Calculated properties

When a sheet of LuVS6 in Pm (1 layer) is calculated with vdW-DF-C09, the cleaving energy is 0.52 J/m^2.

We ran optB88-vdW on the (010) surface of orthorhombic PtSi in Pnma (7.2 Å film) and found that its D(E) averaged from about 0.2 eV below to about 0.2 eV above EF is 0.379 states/eV per atom.

We ran DFT (r2SCAN) on the (11-20) surface of YScInN3 in P3m1 (6.7 Å film) and found that its conduction band minimum below the vacuum level is 2.66 eV.

When YMn6Sn2Ge4 in P-6m2 is calculated with DFT (PBEsol), the D(E) averaged from about 0.4 eV below to about 0.4 eV above EF is 0.572 states/eV per atom, the spin polarization ratio near the Fermi energy is 3.47 % and the highest spin moment of any atom is 2.112 μ_B.

We ran DFT (PBE) on a (100)-oriented surface of HfSnO4 in Cmmm (t_film = 6.8 Å) and found that its average distance from each atom to its closest neighbor is 2.012 Å, its film thickness t from the outermost nuclear positions is 6.334 Å and its smallest interatomic separation is 1.958 Å.

When a neutral Al-on-Ti antisite in Ti2GaAl in Pmmm (32-atom cell, from the pure elements) is calculated with PET-MAD-S 1.6 (machine-learned potential), the formation energy E_f is 0.44 eV.

When a (11-20)-oriented surface of ordered PbSe0.8Te0.2 in R-3m (t_film = 4.4 Å) is calculated with DFT (PBEsol), the calculated smallest direct gap is 1.487 eV.

When MoSeTe in P-3m1 is calculated with DFT (LDA), the cell volume per atom is 21.5 Å^3/atom.

We ran DFT (PBEsol) on a (001) film of LuBi (about 12 Å thick, with Sb for the outermost Bi) and found that its work function is 4.17 eV.

We ran MACE-MPA-0 (machine-learned potential) on EuAg3Au2 in Cmmm and found that its Hill-averaged shear modulus GH is 26.78 GPa, its Young's modulus (Voigt–Reuss–Hill average) is 71.39 GPa, its ω_max(Γ) of the simulation cell is 167.3 cm^-1, its mixing energy relative to EuAu5 and EuAg5 in the P6/mmm structure is -21.70 meV per atom, its Poisson's ratio (Hill) is 0.333 and its isotropic aggregate VP is 3.116 km s⁻¹.

When rutile WO2 in P4_2/mnm is calculated with DFT (PBE), the a-axis lattice constant is 5.004 Å, the lattice constant c is 2.706 Å, the calculated density is 10.58 g/cm^3, the average distance from each atom to its closest neighbor is 1.986 Å and the smallest interatomic separation is 1.986 Å. Experimentally, WO2 (P21/c) has a density of 11.05 g/cm³.

When a (100)-oriented surface of MgCuO2 in Pmn2_1 (t_film = 9.9 Å) is calculated with DFT (PBEsol), the D(E) averaged from about 0.2 eV below to about 0.2 eV above EF is 0.575 states/eV per atom, the spin polarization ratio near the Fermi energy is -56.19 % and the highest spin moment of any atom is 0.577 μ_B.

When a neutral Si-on-Sn antisite in SnSi2O6 in C2 (36-atom cell) is calculated with DFT (PBE), the mean outward NN displacement Δr around the defect is -0.318 Å and the max. displacement of host atoms is 0.403 Å.

We ran r²SCAN+D3(BJ)-ATM on WSnS4 in P-6m2 and found that its cell volume per atom is 20.3 Å^3/atom.

We ran DFT (PBEsol) on a (100)-oriented surface of NbGeSb in P4/nmm (t_film = 3.7 Å) and found that its average distance from each atom to its closest neighbor is 2.651 Å, its film thickness t from the outermost nuclear positions is 1.890 Å and its smallest interatomic separation is 2.588 Å.

When a neutral Si-on-Pt antisite defect in HfPtSi2 in Pmc2_1 (relative to the pure elements, supercell of 32 atoms) is calculated with DFT (PBEsol) (remark: doubtful: it relaxed to a cell whose proportions differ from the given one's by over 8%), the formation energy E_f is 2.04 eV.

When a neutral Mo-on-Te antisite defect in ordered W0.5Mo0.5STe in P-6m2 (24-atom supercell, -1.6% in-plane biaxial strain, (0001)-oriented in the ordered crystal's frame) is calculated with DFT (PBE) (remark: doubtful), the total spin moment per cell is 0.048 μ_B.

When the (11-20) surface of CoPtSi4 in R-3m (7.8 Å film) is calculated with r²SCAN+rVV10, the work function is 5.16 eV.

When ZrNbN2 in Pmma is calculated with DFT (r2SCAN), the D(E) averaged from about 0.4 eV below to about 0.4 eV above EF is 0.396 states/eV per atom.

When the (001) surface of ZrTiSi4 in P2/c (4.3 Å film) is calculated with vdW-DF-C09, the D(E) averaged from about 0.2 eV below to about 0.2 eV above EF is 0.509 states/eV per atom.

We ran DFT (LDA) on a two-dimensional (2D) nanosheet of MnP2SnSe6 and found that its calculated band gap Eg is 0.43 eV.

When a two-dimensional (2D) nanosheet of MnFeSeTe in Pmm2 (1-layer slab) is calculated with PBE+D3(BJ), the D(E) averaged from about 0.2 eV below to about 0.2 eV above EF is 0.636 states/eV per atom, the spin polarization ratio near the Fermi energy is 53.66 % and the highest spin moment of any atom is 2.118 μ_B.

We ran DFT (PBE) on a (11-20)-oriented surface of CuPt-ordered Al0.5Ga0.5As (t_film = 10.0 Å) and found that its valence band maximum below the vacuum level is 5.12 eV.

When ordered Zn0.25Cd0.75S0.75Se0.25 in Amm2 is calculated with MACE-MPA-0 (machine-learned potential), the cell volume per atom is 25.6 Å^3/atom.